First-principles data

formula	theory	d_min(Al–Cu), adsorbate Al to surface Cu [angstrom]	shortest bond from adsorbate Al to surface Al [angstrom]	d_min(C–Al), adsorbate C to surface Al [angstrom]	length of the longest Al-C bond within the adsorbed species [angstrom]	longest intra-adsorbate C-C bond length [angstrom]
Al(CH3CH(CH2)CH3)Cp adsorbed on Al/Cu-terminated θ-CuAl2(101)	rev-vdW-DF2	2.34	3.03	2.38	2.39	1.54